Simulation summary

Nb$_{4}$S$_{4}$Te$_{3}$Se, two-dimensional structure
functional: PBE
remark: doubtful
work function Φ: 5.41 eV

Sb$_{2}$S$_{3}$ (space group C2/m), two-dimensional structure, 2 monolayers
functional: PBE+D3(BJ)
E$_{vac}$ − E$_{VBM}$: 5.86 eV

MgZn3S2Se2 (space group P3m1), (11-20) surface, 6.0 Å film
functional: PET-OMAD-S+D3(BJ) (machine-learned potential)
γ$_{surf}$: 0.68 J/m²

Mg$_{2}$SnSiN$_{4}$ (space group I-4)
functional: LDA
remark: doubtful: it includes the strain energy of another functional's geometry
formation energy per atom: -1.01 eV/atom

Ca$_{2}$SiCO$_{6}$ (space group R32)
functional: PBEsol+D3
speed of sound (shear waves, polycrystal): 3.270 km s⁻¹
Debye temperature from elastic constants: 467.5 K

(11-20)-oriented Cd$_{3}$SeTe$_{2}$ surface (space group P3m1), 4.5 Å thick film
functional: PBE
E$_{vac}$ − E$_{VBM}$: 5.36 eV

Pt$_{4}$SeS$_{7}$, chlorine at the sulfur position (Cl$_{S}$) (site 1 of 3) in a sheet, 1 of 21 replaced
functional: PBE
remark: doubtful: the moment doesn't fit the electron count, so bands are partly filled on this k-mesh
calculated largest spacing between adjacent energy levels near the Fermi level: 1.317 eV
calculated energy gap between occupied and unoccupied states: 0.000 eV

TaW (space group Pm-3m), neutral tungsten monovacancy (V$_{W}$), W-rich limit, 32-atom supercell
functional: PBE
formation energy E$_{f}$: 3.07 eV

(110)-oriented MgZnSe$_{2}$ surface (space group P4/mmm), 8.2 Å thick film
functional: r2SCAN
DOS within ~0.2 eV of E$_{F}$: 0.063 states/eV per atom

Zr$_{2}$TiMoSi$_{8}$ (space group P2)
functional: PBE
formation energy per atom: -0.51 eV/atom

HfGeSi$_{4}$N$_{8}$ (space group Pm)
functional: optB86b-vdW
remark: doubtful
effective mass of electrons: 0.84 m_0

Pb$_{2}$SnSe$_{3}$ (space group P-3m1), neutral selenium monovacancy (V$_{Se}$) (next to 6 Pb), 24-atom cell, chemical potentials of the pure elements
functional: PBE
remark: doubtful: it includes the strain energy of another functional's geometry
formation energy E$_{f}$: 1.81 eV

Ag2GeS3 (space group Cmc21), (010) surface, 6.9 Å film
functional: PET-MAD-S 1.6 (machine-learned potential)
γ$_{surf}$: 0.24 J/m²

(11-20)-oriented KScO$_{2}$ surface (space group R-3m), 4.8 Å thick film
functional: LDA
E$_{vac}$ − E$_{VBM}$: 3.93 eV

GeSi$_{2}$N$_{4}$ (space group P2$_{1}$/m)
functional: HSE06@PBE
calculated minimum direct band gap: 5.133 eV

Zr$_{2}$W$_{3}$Ti$_{3}$Si$_{8}$ (space group Pmm2)
functional: PBE
lattice parameter a: 3.135 angstrom
lattice parameter b: 8.073 angstrom
c-axis lattice parameter: 9.995 angstrom
ρ$_{calc}$: 7.236 g/cm3
mean nearest-neighbour distance: 2.625 angstrom
average distance from Zr to its 12 nearest neighbors: 2.934 angstrom

(10-10)-oriented Be$_{2}$GaTi$_{3}$ surface (space group P-3m1), 14.6 Å thick film
functional: PBEsol
γ$_{surf}$: 2.19 J/m²

PtMo$_{3}$Te$_{8}$ (space group Pmm2)
functional: PBE
DOS within ~0.4 eV of E$_{F}$: 0.391 states/eV per atom

(11-20)-oriented InGaPAs surface (space group P3m1), 8.3 Å thick film
functional: PBE
calculated minimum direct band gap: 1.371 eV

(100)-oriented In$_{2}$Ga$_{3}$P$_{5}$ surface (space group Imm2), 4.0 Å thick film
functional: PBE
γ$_{surf}$: 0.50 J/m²

WS$_{2}$, antimony at the sulfur position (Sb$_{S}$) in a sheet, -2% in-plane biaxial strain, 1 in 24 substituted
functional: PBE
lattice parameter a: 3.123 angstrom
z$_{max}$ − z$_{min}$ of the atomic positions: 3.757 angstrom
average bond length at the dopant site (3 nearest neighbors): 2.801 angstrom
change in the in-plane area per atom: 0.000 %

GaTe, neutral antisite tellurium on the gallium sublattice (Te$_{Ga}$) (site 3 of 3) in a sheet, 36-atom supercell
functional: PBE
calculated largest spacing between adjacent energy levels near the Fermi level: 0.335 eV
calculated energy gap between occupied and unoccupied states: 0.330 eV

C15 ZrFe$_{2}$, platinum at the iron position (Pt$_{Fe}$), 1 of 16 replaced
functional: r2SCAN
DOS within ~0.4 eV of E$_{F}$: 0.652 states/eV per atom
spin polarization P close to the Fermi level: -13.45 %
total magnetization of the cell: 25.71 μ_B
maximum site-projected spin moment: 2.304 μ_B

As$_{2}$Se$_{3}$ (space group C2/m), two-dimensional structure, 2 monolayers
functional: LDA
cleavage energy E$_{cl}$: 0.36 J/m²

MoCrC$_{2}$ (space group P6$_{3}$/mmc), vanadium at the molybdenum position, 1 of 8 replaced
functional: r2SCAN
DOS within ~0.4 eV of E$_{F}$: 0.393 states/eV per atom

Zr$_{2}$W$_{2}$C$_{3}$ (space group R3m), neutral tungsten monovacancy (V$_{W}$) (site 1 of 2), 28-atom cell, chemical potentials of the pure elements
functional: PBEsol
formation energy E$_{f}$: 3.81 eV

(110)-oriented zinc-blende SiGe surface, d$_{slab}$ = 7.9 Å, hydrogen termination
functional: HSE06
E$_{vac}$ − E$_{VBM}$: 5.02 eV

BiSb$_{3}$Se$_{2}$Te$_{4}$ (space group Pm), two-dimensional structure, 1L
functional: PBEsol+D3
effective mass of electrons: 0.10 m_0

GeSiO4 (space group P21/c), (001) surface, 9.4 Å film
functional: PBE0@PBE
E$_{vac}$ − E$_{CBM}$: 3.84 eV

fluorite-type Al$_{2}$Cu, cobalt at the copper position (Co$_{Cu}$), doped with 25% cobalt
functional: RPBE
DOS within ~0.4 eV of E$_{F}$: 0.388 states/eV per atom

ZnSc2O4 (space group R3m)
functional: PBE
remark: doubtful
hole effective mass (harmonic mean over directions): 2.465 m_0

WMoS$_{4}$, two-dimensional structure
functional: PBE
E$_{vac}$ − E$_{VBM}$: 5.84 eV